Simulation summary

V3PdAu (I4mm) / r²SCAN + spin-orbit coupling / magnetic anisotropy constant 0.82 MJ/m³ / magnetic anisotropy energy 0.19 meV per magnetic atom
BaEuAg2Te2F2 (P4mm, #99) / r²SCAN + spin-orbit coupling / orbital moments (spins along c, Eu) -0.009 μB / orbital moments (spins along a, Eu) -0.011 μB
LaMg2NbN4 (Pmn21, #31), antisite Nb on the Mg sublattice, Δμ at the growth limit of lowest defect ΔHf / r²SCAN with HSE06 band edges / formation energy with Fermi level at valence band top (charge -3) 13.83 eV
La2AuSi (P21/m), 197Au Mössbauer spectrum / DFT-r2SCAN / quadrupole splitting (Au) 2.47 mm/s / field gradient Vzz (Au) 23.0 ×10²¹ V/m² / field gradient's asymmetry (Au) 0.24